Crystal & Symmetry & Case & Theory & Remark & Result & expt. \\
\hline
Se1 Te3 W2 & P3m1 & biaxially strained by -2.4% in the (0001) plane, cell otherwise fixed & HSE06@PBE & - & computed band gap 1.01 eV & - \\
Ca1 La1 Sn6 & P4/mmm & (110) biaxial strain, ε = -2% & DFT (PBEsol) & - & density of states within about 0.2 eV of the Fermi level 0.455 states/eV per atom; energy relative to the unstrained cell 7.967 meV/atom; mean in-plane stress, positive in tension -2.437 GPa & - \\
KO & P-62m & - & RPBE & doubtful: it includes the strain energy of another functional's geometry & formation energy -0.86 eV per atom & K2O2 (Cmce): formation enthalpy = -496 kJ/mol (298 K) \\
Cd2 S1 Se1 & P3m1 & - & DFT (PBE) & - & lowest optical phonon at the zone centre (negative if imaginary) 38.31 cm⁻¹ & - \\
Ge1 O4 Sn1 & Cmmm & ε_[100] = +0.5%, uniaxial & rigid-ion Morse (force field) & - & lowest optical phonon at the zone centre (negative if imaginary) 169.8 cm⁻¹ & - \\
Cs1 F4 Lu1 & R-3m & - & DFT (PBE) & - & electron effective mass 0.46 electron masses & - \\
Al3 B1 N4 & P-43m & (001) biaxial strain, ε = +3.6% & DFT (PBEsol) & - & hole mass (harmonic mean over directions) 0.762 m_e; energy relative to the unstrained cell 23.65 meV/atom; mean in-plane stress, positive in tension 10.95 GPa & - \\
Hg5 S1 Se4 & R3m & ε_[0001] = +2%, uniaxial & DFT (r2SCAN) & - & volume 29.2 Å³ per atom & - \\
HfSnSe4 & - & sheet, +2% uniaxial strain along a shortest lattice vector & DFT (LDA) & - & density of states within about 0.2 eV of the Fermi level 0.231 states/eV per atom & - \\
Cd1 Ge1 I4 & Pm & ε_[010] = -0.75%, uniaxial & PBE+D3(BJ) & - & energy relative to the unstrained cell 0.232 meV/atom; uniaxial stress, positive in tension -0.273 GPa & - \\
La1 Lu1 Ru6 Sn4 & P6/mmm & at a pressure of 3 GPa & PET-OMat-S (machine-learned potential) & - & volume 19.5 Å³ per atom & - \\
N6 Nb1 Ta5 & Cm & ε_[010] = -3%, uniaxial & PW91 & doubtful & density of states within about 0.4 eV of the Fermi level 0.112 states/eV per atom & - \\